Simulation summary

Q: What does DFT (r2SCAN) give for monoclinic Zr4CO (space group No. 10)?
A: The volume per atom is 16.7 A^3/atom.

Q: What does r²SCAN+U give for monoclinic Ni2K3SbO6 (space group No. 12)?
A: The volume per atom is 12.8 A^3/atom.

Q: What does r²SCAN+U+rVV10 give for KPb2CrBr8 (space group P2/m)?
A: The volume per atom is 33.0 A^3/atom.

Task: estimate the DFT (r2SCAN) result for triclinic Sr17Ge6N14 (space group No. 2).
Answer: volume per atom 20.9 A^3/atom

Task: estimate the DFT (r2SCAN) result for Ta2PdPt (space group Cmmm).
Answer: volume per atom 16.1 A^3/atom

Q: What does DFT (r2SCAN) give for cubic SnTlEuNa (space group No. 216)?
A: The volume per atom is 28.6 A^3/atom.

Task: estimate the DFT (r2SCAN) result for tetragonal BiAgPd5 (space group No. 123).
Answer: volume per atom 17.6 A^3/atom

Q: What does DFT (r2SCAN) give for orthorhombic FeCr2GeN (space group No. 25)?
A: The volume per atom is 12.2 A^3/atom.

Q: What does DFT (r2SCAN) give for orthorhombic RhRuNiNb (space group No. 47)?
A: The volume per atom is 13.7 A^3/atom.

Task: estimate the DFT (r2SCAN) result for orthorhombic Al9Pd2Y3 (space group No. 71).
Answer: volume per atom 18.6 A^3/atom

Task: estimate the DFT (r2SCAN) result for monoclinic Sn6Pd2Ni (space group No. 14).
Answer: volume per atom 21.3 A^3/atom

Q: What does DFT (r2SCAN) give for AgCu7F12 (space group Im-3)?
A: The volume per atom is 11.6 A^3/atom.